First-principles data

LDA predicts that a (001)-oriented surface of RuPd<sub>2</sub>NiGe<sub>2</sub> in P-4m2 (film 12.8 angstroms in thickness) has an E<sub>vac</sub> − E<sub>F</sub> of 5.03 eV.
HSE06@PBE gives the (111) surface of antifluorite Mg2Ge in Fm-3m (3.7 Å film) a calculated E<sub>g</sub>^dir of 1.098 eV. In the lab, bulk Mg2Ge (antifluorite, Fm-3m) shows a smallest direct gap of 1.64 eV (E0 transition at k = 0, tentative assignment, electroreflectance).
PBE gives the (110) surface of rock-salt NaCl in Fm-3m (6.0 Å film) an IP of 6.09 eV. Measurements on NaCl (Fm-3m) find an ionisation energy of 8.54 eV (photoelectric threshold).
r²SCAN gives CaMg<sub>2</sub>WO<sub>6</sub> in P2<sub>1</sub>/c an atomic volume of 11.5 Å^3/atom.
LDA gives the (11-20) surface of wurtzite AlN in P63mc (9.4 Å film) (remark: doubtful: it includes the strain energy of another functional's geometry) a surface energy of 2.52 J/m^2.
PBE gives the (010) surface of HfTiSi2 in Pmc21 (15.3 Å film) (remark: doubtful: it includes the strain energy of another functional's geometry) a surface energy of 2.42 J/m^2.
HSE06@PBE gives rutile HfO<sub>2</sub> a calculated VBM–CBM gap of 5.81 eV. As measured, HfO2 (phase not stated) has a band gap of 5.8 eV (approximate).
PBEsol predicts that a two-dimensional (2D) nanosheet of W<sub>2</sub>S<sub>3</sub>Se in Cm (3-layer-thick film) has a calculated VBM–CBM gap of 0.96 eV.